First-principles data

1. (201) Ba8Ga3 surface [C2/m, no. 12]: r²SCAN+rVV10 E_vac − EF 2.2 eV
2. (011) Ta7WSi16 surface [F222, no. 22]: r2SCAN meta-GGA E_vac − EF 4.3 eV
3. (102) SrIrZn surface [Cmcm, no. 63]: r2SCAN meta-GGA E_vac − EF 2.5 eV
4. MoC [Immm], (001) surface: r2SCAN meta-GGA E_vac − EF 5.3 eV [experiment: MoC (phase not stated): work function = 3.8 eV]
5. (100) Mo3NiPt2 surface [Pmmn, no. 59], without spin polarization: r2SCAN meta-GGA E_vac − EF 5.0 eV
6. (110) Zr2MoCN surface [P4/nmm, no. 129]: r2SCAN meta-GGA E_vac − EF 3.6 eV
7. PrPdGa2 [Cmcm], (021) surface: r2SCAN meta-GGA E_vac − EF 3.2 eV
8. (100) B1 YS surface: r²SCAN+rVV10 E_vac − EF 2.3 eV
9. (11-20) Mg2CuZn3 surface [R-3m, no. 166]: r2SCAN meta-GGA E_vac − EF 4.3 eV
10. TiMoAl2 [I4/mmm], (112) surface: r2SCAN meta-GGA E_vac − EF 4.5 eV
11. Ta5SeS2 [P4/nmm], (001) surface: r²SCAN+D4 E_vac − EF 3.6 eV
12. (100) KMo4O6 surface [P4/mbm, no. 127]: DFT (PBEsol) E_vac − EF 5.0 eV
13. (100) ThCoSi3 surface [I4mm, no. 107], without spin polarization: r2SCAN meta-GGA E_vac − EF 3.9 eV
14. (01-13) LiSn2Te3 surface [P-3m1, no. 164]: r²SCAN+rVV10 E_vac − EF 4.6 eV
15. (10-12) hexagonal TiB2 surface: r2SCAN meta-GGA E_vac − EF 4.1 eV [experiment: TiB2 (P6/mmm): work function = 3.95 eV (probably effective work function, thermionic emission)]
16. (001) CaYNiGa2Si surface [I-4m2, no. 119], without spin polarization: r2SCAN meta-GGA E_vac − EF 2.3 eV
17. (100) rock-salt LaAs surface: r²SCAN+rVV10 E_vac − EF 3.9 eV
18. Ti2Ga2N [P-3m1], (0001) surface: r²SCAN+rVV10 E_vac − EF 4.3 eV
19. (010) Ho2Pt surface [Pnma, no. 62]: r2SCAN meta-GGA E_vac − EF 3.2 eV
20. (0001) WPd3 surface [P63/mmc, no. 194]: r2SCAN meta-GGA E_vac − EF 5.0 eV
21. (100) PaPtAl surface [F-43m, no. 216]: r2SCAN meta-GGA E_vac − EF 3.8 eV
22. Mg12Zn7Al2 [P-3], (0001) surface: r2SCAN meta-GGA E_vac − EF 3.9 eV
23. ScCo [Pm-3m], (221) surface: r2SCAN meta-GGA E_vac − EF 3.5 eV
24. (001) KNbTe2 surface [P21/m, no. 11]: r²SCAN+rVV10 E_vac − EF 1.7 eV
25. (111) FeB surface [Cmcm, no. 63]: r2SCAN meta-GGA E_vac − EF 5.0 eV [experiment: FeB (Pnma): work function = 3.6 eV]
26. (01-18) ScHf3C4 surface [R-3m, no. 166]: r2SCAN meta-GGA E_vac − EF 4.5 eV
27. Ti2Ta3W2N8 [P63/mmc], (0001) surface: r2SCAN meta-GGA E_vac − EF 6.9 eV
28. (100) TiP2 surface [I4/mcm, no. 140]: r2SCAN meta-GGA E_vac − EF 5.7 eV
29. (0001) BaCu2Ga surface [R-3m, no. 166]: DFT (PBEsol) E_vac − EF 1.9 eV
30. (331) NiPtAl2 surface [Fm-3m, no. 225], without spin polarization: r²SCAN+rVV10 E_vac − EF 4.7 eV
31. (104) Ta3NbRe4 surface [I4/mmm, no. 139]: r2SCAN meta-GGA E_vac − EF 4.1 eV
32. (10-10) RbLa2Te3 surface [P63/mmc, no. 194]: r²SCAN+rVV10 E_vac − EF 2.6 eV